Calculated properties

PBE run on ZrMoN2 (P-6m2), (11-20) facet, 4.5 Å thick film finished: surface energy = 1.5 J/m²
r2SCAN run on Mg3ZnSiGeO8 (P3m1), neutral O vacancy (site 3 of 4), 28-atom cell finished: calculated widest gap near the Fermi level = 2.934 eV, calculated gap between filled and empty levels = 2.934 eV
PBEsol run on Sn3SiGe2 (Imm2) finished: formation energy = 0.1 eV per atom
vdW-DF-C09 run on B27 TiSi, (100) facet, 9.7 Å thick film (remark: doubtful: it includes the strain energy of another functional's geometry) finished: surface energy = 2.9 J/m²
PET-OMAD-S (machine-learned potential) run on AuInGa (F-43m), aluminum on the indium site, on 1 of 8 sublattice sites finished: substitution energy = -0.4 eV
PBE run on Zr2Co6Cu6P7 (Pm), carbon on the phosphorus site (site 6 of 7), with 14.3% carbon finished: density of states within about 0.4 eV of the Fermi level = 0.530 states/eV per atom, spin polarisation near the Fermi level = -2.40 %, net spin moment of the cell = 0.830 μB, largest spin moment on one atom = 0.295 μB
PW91 run on HfSeS (Cm), two-dimensional (2D) nanosheet, thickness of 2 layers (remark: doubtful) finished: ionization potential = 6.1 eV
PBEsol run on γ-MoC (P-6m2), (11-20) facet, 5.8 Å thick film finished: surface energy = 3.7 J/m²
r2SCAN+rVV10 run on ZrO2 (Pca21), (100) surface, 10.5 Å film (remark: doubtful: the cells may differ in a second way, such as a distortion that only some of them made, so their differences needn't come from the stated change) finished: electron affinity = 3.7 eV [measured: ZrO2 (phase not stated): electron affinity = 2.5 eV]
PBE+D3(BJ) run on ordered AlP0.875Sb0.125 (Cm) finished: hole mass (harmonic mean over directions) = 0.323 m_e
PBE run on IrPt4 (I4/m) finished: calculated band gap = 0.0 eV
r2SCAN+D3(BJ) run on Mg2SnS3 (P-3m1), (10-10) facet, 6.6 Å thick film finished: electron affinity = 3.4 eV
PBEsol run on Mn2CoNi (P4/mmm) finished: net magnetic moment = 2.2 μB per atom
PBEsol run on Ni3Ga4 (C2/m), (001) facet, 13.7 Å thick film finished: mean distance to the nearest neighbour = 2.381 Å, distance between the film's outermost nuclei = 12.03 Å, shortest distance between two atoms = 2.342 Å
PBE run on NiCu (C2/m), (110) facet, 7.2 Å thick film finished: work function = 4.4 eV
RPBE run on ordered In0.5Ga0.5Te0.5Se0.5 (Ima2) (remark: doubtful: it includes the strain energy of another functional's geometry) finished: formation energy = -0.3 eV per atom